First-principles data

Crystal	Symmetry	Case	Functional	Remark	Result
o-HfO2	Pca21	complex of an Al dopant on a Hf site and an interstitial H atom (Al_Hf–H_i), charge +1, spin 1/2, about C1 symmetry, nucleus: H with 1 O at 0.98 Å and 1 Hf at 2.45 Å, part of the defect, 3.33 Å from the atom with the most spin	r2SCAN on HSE06 geometries	a lower, rearranged state exists; the electron may be partly the host's own	isotropic component of the ¹H hyperfine tensor 0.01 MHz; ¹H dipolar hyperfine coupling T (A∥ = a_iso + 2T) 1.95 MHz; Voronoi atomic spin population ρ 0.002 electrons
amorphous SiO2 structure of typical density obtained via bond-switching moves	-	reaction Si-O + HBr → Si-Br + H-O of one molecule with one Si-O bond, at one 1.64 Å bond picked for a low transition state, with the attacked Si bonded to 4 O, and the leaving O to 2 Si at an angle of 113° to the bond	r2SCAN+rVV10	the glass is a bond-switching model	ZPE correction to the energy of the reactant complex (relative to the isolated molecule and pristine glass) 0.06 eV; ZPE(products) − ZPE(free reactant molecule) − ZPE(empty glass) 0.12 eV